PET-OMat-S (machine-learned potential) run on Cd2Cl6Mg3Zn (space group C2/m) finished: isotropic shear modulus μ (Hill approximation) = 4.15 GPa, Young's modulus (Voigt–Reuss–Hill average) = 9.93 GPa, highest zone-center phonon frequency of the computed cell = 368.5 cm⁻¹, ν (Hill average) = 0.198, longitudinal wave velocity of the polycrystalline aggregate = 2.081 km/s, polycrystalline transverse sound velocity = 1.277 km/s
GGA-PBEsol run on CuS7Y3Zr (space group P6_3mc) finished: isotropic shear modulus μ (Hill approximation) = 7.49 GPa, Young's modulus (Voigt–Reuss–Hill average) = 21.66 GPa, ν (Hill average) = 0.446, longitudinal wave velocity of the polycrystalline aggregate = 4.228 km/s, polycrystalline transverse sound velocity = 1.315 km/s
PET-OMAD-S (machine-learned potential) run on Ga2AlBAs4 (space group I-42m) finished: isotropic shear modulus μ (Hill approximation) = 47.14 GPa, Young's modulus (Voigt–Reuss–Hill average) = 117.5 GPa, single-crystal elastic constant C11 = 122.4 GPa, single-crystal elastic constant C12 = 57.05 GPa, single-crystal elastic constant C13 = 54.98 GPa, single-crystal elastic constant C33 = 115.7 GPa
SG4 run on BaCuLuSe3 (space group Cmcm) finished: isotropic shear modulus μ (Hill approximation) = 29.77 GPa, Young's modulus (Voigt–Reuss–Hill average) = 75.33 GPa, ν (Hill average) = 0.265, longitudinal wave velocity of the polycrystalline aggregate = 3.635 km/s, polycrystalline transverse sound velocity = 2.055 km/s